Simulation summary

## AlN (aluminium nitride), (Vac_Al–Y_Al) defect complex, at the global minimum of its migration energy profile
DFT (PBEsol) results
remark: a rival form or path lies close; not checked against measurements
lowest principal value of the elastic dipole (positive if it expands the crystal) (charge -3, Fermi level at the valence band top): -12.7 eV
middle principal value of the elastic dipole (positive if it expands the crystal) (charge -3, Fermi level at the valence band top): 38.4 eV
highest principal value of the elastic dipole (positive if it expands the crystal) (charge -3, Fermi level at the valence band top): 40.4 eV